{"compound": "cubic AlPtTa", "space_group": "F-43m", "system": "neutral Al_Pt, 24-atom cell, from the pure elements", "method": "PBEsol", "remark": "doubtful", "E_form [eV]": 5.06}
{"compound": "rhombohedral Cd₆HgTe₇", "space_group": "R3m", "system": "neutral Cd_Te (site 2 of 7), 42-atom cell, from the pure elements", "method": "rMS-RPBEl", "remark": "doubtful: it includes the strain energy of another functional's geometry", "E_form [eV]": 2.94}
{"compound": "orthorhombic ordered In₀.₅Ga₀.₅As", "space_group": "Pmm2", "system": "neutral V_Ga (site 1 of 2), 24-atom cell, from the pure elements", "method": "PBEsol", "remark": "doubtful", "E_form [eV]": 3.05}
{"compound": "tetragonal Ag₆As₅Ba₂", "space_group": "I4/mmm", "system": "neutral V_Ag (4-fold site), 26-atom cell, from the pure elements", "method": "r2SCAN", "E_form [eV]": 0.17}
{"compound": "monoclinic CoScSi₂Ti", "space_group": "C2/m", "system": "neutral Sc_Ti, 30-atom cell, from the pure elements", "method": "LDA", "remark": "doubtful: it includes the strain energy of another functional's geometry", "E_form [eV]": -0.38}
{"compound": "rhombohedral IrNaS₂", "space_group": "R-3m", "system": "neutral V_Na, 28-atom cell, from the pure elements", "method": "GAM", "E_form [eV]": 1.34}
{"compound": "monoclinic CuMnNaSe₂", "space_group": "Cm", "system": "neutral Seᵢ, 30-atom cell, from the pure elements", "method": "BEEF-vdW", "remark": "doubtful: it includes the strain energy of another functional's geometry", "E_form [eV]": 2.62}
{"compound": "NaHCN2", "space_group": "Pbcm", "system": "neutral N-on-C antisite, 40-atom cell, from the pure elements", "method": "SCAN+rVV10", "remark": "doubtful: it includes the strain energy of another functional's geometry", "E_form [eV]": 2.31}
{"compound": "Ca4GaP", "space_group": "P4/mmm", "system": "neutral P interstitial, 24-atom cell, from the pure elements", "method": "LDA", "remark": "doubtful: it includes the strain energy of another functional's geometry", "E_form [eV]": -2.00}
{"compound": "trigonal CrMoW", "space_group": "P3m1", "system": "neutral V_W (14-fold site), 36-atom cell, from the pure elements", "method": "PBEsol", "E_form [eV]": 3.64}
{"compound": "Cd4GeSiO8", "space_group": "P2/m", "system": "neutral Si-on-Cd antisite (site 1 of 2), 28-atom cell, from the pure elements", "method": "HSE06", "remark": "doubtful: it includes the strain energy of another functional's geometry", "E_form [eV]": 0.64}
{"compound": "BaSrTe2", "space_group": "R-3m", "system": "neutral Cu interstitial, 28-atom cell, from the pure elements", "method": "WC", "remark": "doubtful: it includes the strain energy of another functional's geometry", "E_form [eV]": 1.93}
{"compound": "orthorhombic AlN₆Sc₅", "space_group": "Cmmm", "system": "neutral Liᵢ, 24-atom cell, from the pure elements", "method": "MS1", "remark": "doubtful: it includes the strain energy of another functional's geometry", "E_form [eV]": 2.82}
{"compound": "tetragonal CoNi₅S₈", "space_group": "I-4m2", "system": "neutral V_S (next to 4 Ni), 28-atom cell, from the pure elements", "method": "HSE06", "remark": "doubtful: it includes the strain energy of another functional's geometry", "E_form [eV]": 0.94}
{"compound": "Co2AlSi", "space_group": "Fm-3m", "system": "neutral Co-on-Al antisite, 32-atom cell, from the pure elements", "method": "PBEsol", "E_form [eV]": 1.30}
{"compound": "tetragonal AsMnRu₂", "space_group": "P4/mmm", "system": "neutral V_As, 32-atom cell, from the pure elements", "method": "PBEsol", "E_form [eV]": 1.28}
{"compound": "triclinic MgSbSn", "space_group": "P1", "system": "neutral V_Sn (site 2 of 2), 24-atom cell, from the pure elements", "method": "LDA", "remark": "doubtful: it includes the strain energy of another functional's geometry", "E_form [eV]": 1.67}
{"compound": "monoclinic MnNi₈Pt₃", "space_group": "P2/m", "system": "neutral V_Pt (next to 12 Ni), 24-atom cell, from the pure elements", "method": "MACE-MPA-0 (machine-learned potential)", "E_form [eV]": 2.06}
{"compound": "ferroelectric LiNbO3", "space_group": "R3c", "system": "neutral Li-on-Nb antisite, 40-atom cell, from the pure elements", "method": "r2SCAN", "E_form [eV]": 12.45}
{"compound": "ZnO", "space_group": "Pm-3n", "system": "neutral O vacancy, 24-atom cell, Zn-rich", "method": "vdW-DF3-opt2", "remark": "doubtful: it includes the strain energy of another functional's geometry", "E_form [eV]": 0.95}
{"compound": "tetragonal Pt₂RhZn₄", "space_group": "I4/mmm", "system": "neutral Ptᵢ, 28-atom cell, from the pure elements", "method": "HSE06", "remark": "doubtful: it includes the strain energy of another functional's geometry", "E_form [eV]": -0.93}
{"compound": "orthorhombic ordered In₀.₃₇₅Ga₀.₆₂₅P", "space_group": "Pmm2", "system": "neutral V_P (site 4 of 6), 32-atom cell, from the pure elements", "method": "LDA", "remark": "doubtful: it includes the strain energy of another functional's geometry", "E_form [eV]": 3.31}
{"compound": "rhombohedral Al₂Zn₁₃", "space_group": "R-3m", "system": "neutral V_Zn (9-fold site), 30-atom cell, Zn-rich", "method": "vdW-DF2", "remark": "doubtful: it includes the strain energy of another functional's geometry", "E_form [eV]": 0.09}
{"compound": "monoclinic AuCu₄", "space_group": "C2/m", "system": "neutral V_Au, 30-atom cell, Au-rich", "method": "PBEsol", "remark": "doubtful: it relaxed to a cell whose proportions differ from the given one's by over 8%", "E_form [eV]": 1.64}